Pd6Cu5Ge (Immm) by r²SCAN -> permittivity at 633 nm (ε1) -9.6, permittivity at 633 nm (ε2) 17
IrNiYGe2 (P4/nmm) by r²SCAN -> permittivity at 633 nm (ε1) 5.2, permittivity at 633 nm (ε2) 18
CuSc6Sb2 (P-62m) by r²SCAN -> permittivity at 633 nm (ε1) 1.1, permittivity at 633 nm (ε2) 12
RhNi4Sc (F-43m) by r²SCAN -> permittivity at 633 nm (ε1) -5.6, permittivity at 633 nm (ε2) 23
Sr5In6 (P-6m2) by r²SCAN -> permittivity at 633 nm (ε1) -5.2, permittivity at 633 nm (ε2) 17
ReGe2 (C2/m) by r²SCAN -> permittivity at 633 nm (ε1) 14, permittivity at 633 nm (ε2) 13
AgPd2Mn (P4/mmm) by r²SCAN -> permittivity at 633 nm (ε1) -5.6, permittivity at 633 nm (ε2) 26
RhCa3N3 (Cmcm) by r²SCAN -> permittivity at 633 nm (ε1) 7.9, permittivity at 633 nm (ε2) 4.5